compound; system; theory; remark; Ru 3d5/2 core-level binding energy relative to EF (calibrated against one experimental peak) [eV]; Ru 3d5/2 BE shift from the substrate signal [eV]
clean Ru(0001) surface; "surface Ru atom (bonded to 9 Ru, and to Co of the adsorbate; level with the adsorbate-free surface's top heavy atom) beside reacted CoCp(CO)2 (split into C6H5CoO (on Ru) and CO (on Ru)), areal coverage of 0.99 per square nanometer"; RPBE ΔSCF on r²SCAN+rVV10 geometries; "its lab check passed, but had no case like this; other products may be lower"; 279.77; -0.23